DFT results

| formula | system | theory | remark | result |
|---|---|---|---|---|
| amorphous-phase InGaZnO₄ | In atom (bonded to 5 O; 3.92 Å from the defect) at interstitial H (charge -1; as H on metal; nearest metals Zn at 1.6 Å, Zn at 1.8 Å, Ga at 2.6 Å, Zn at 2.7 Å and In at 3.2 Å) | r2SCAN | not checked against measurements; a learned potential made the glass; usually not the lowest form at this charge; without the cell's charged background, about 0.2 eV higher per unit of positive charge; with the core hole its sign may differ | initial-state In 1s binding-energy shift (relative to its element's mean in the defect-free film) -0.20 eV; initial-state In 1s binding-energy shift (relative to the same atom without the defect) 0.04 eV |
| gaseous BHFCl | name: chlorofluoroborane | ωB97X-D3(BJ) | - | B-H distance 1.190 Å; B-F distance 1.318 Å; B-Cl distance 1.746 Å; Cl-B-F angle 119 degrees; Cl-B-H angle 121 degrees; F-B-H angle 120 degrees |
| p(2×2)-O/Ir(111) (0.25 ML, fcc hollow) | surface Ir atom (bonded to H and 9 Ir, and to Si of the adsorbate; 1.1 Å below the adsorbate-free surface's top heavy atom; one of 2 alike) beside reacted SiH3Cl (split into ClSi (on Ir and O), 2 × H (on Ir) and OH (with O from the slab, with no bond to the surface)), coverage 0.98 × 10¹⁴ cm⁻² | r²SCAN on r²SCAN+rVV10 geometries | other products may be lower | Bader charge of Ir (ground state) -0.41 e; Bader charge of Ir (with the core hole, counting its charge) -0.53 e; range of the initial-state Ir 4f7/2 shifts over the like atoms (highest less lowest) 0.18 eV |
| 4H-SiC:P (P63mc, [P] = 3.0×10²¹ cm⁻³, 6.25% of Si sites) | uncharged dopants in a regular array, each on a quasi-cubic site next to 4 carbon atoms, r2SCAN lattice as before doping, 3m symmetry at the dopant, SOC ignored | LAK on r²SCAN geometries | not checked against measurements; another form is close in energy, and other methods may prefer it | band velocity relative to the undoped band's (corrected for the array's band folding, at the Fermi surface) 0.99; spectral weight kept by the unfolded band (at the Fermi surface) 84 %; share of the band on P (at the Fermi surface) 18 %; share of the band on the replaced atom before doping (at the Fermi surface) 4.6 % |